1. Hf2Zr2CrN5 [Immm], FM ordering: HSE06 net magnetic moment μ 0.30 μB per atom
2. Sr2Mn4GaSi3 [Amm2]: HSEsol net magnetic moment μ 1.43 μB per atom
3. UPt2In [I4/mmm], +3% biaxial strain in the (001) plane: HSE06 net magnetic moment μ 0.00 μB per atom
4. ordered Ta0.5Nb0.5Co2 [P6_3mc], antiferromagnetic order between adjacent (11-20) planes: PBEsol net magnetic moment μ 0.04 μB per atom
5. FeIr4Cd3 [P4/mmm]: r2SCAN+rVV10 net magnetic moment μ 0.56 μB per atom
6. MoMnPt4Al2 [P4mm]: AM05 net magnetic moment μ 0.00 μB per atom
7. Mn3FeCo4 [P4/mmm]: TASK net magnetic moment μ 2.43 μB per atom
8. Co2BO3F [R-3c]: PBEsol (remark: not the ground state) net magnetic moment μ 0.86 μB per atom
9. MnFe3B4 [Pmm2]: MS-B86bl net magnetic moment μ 0.94 μB per atom
10. AuMnZrS4 [Imma]: PBEsol net magnetic moment μ 0.52 μB per atom
11. NdScOS2 [P4/nmm]: r²SCAN net magnetic moment μ 0.58 μB per atom
12. LaRh2O6 [P-31m]: MS0 net magnetic moment μ 0.33 μB per atom
13. Gd2AgZn [P4/mmm]: PBEsol+U net magnetic moment μ 3.73 μB per atom
14. HfZrVS6 [P312]: r2SCAN+D3(BJ) net magnetic moment μ 0.11 μB per atom
15. RbCuScF6 [P312], using the RbCuAlF6 cell parameters: PBEsol net magnetic moment μ 0.11 μB per atom
16. Mn2FeGe [P4/mmm]: r²SCAN (remark: doubtful: it relaxed to a cell whose proportions differ from the given one's by over 8%) net magnetic moment μ 2.06 μB per atom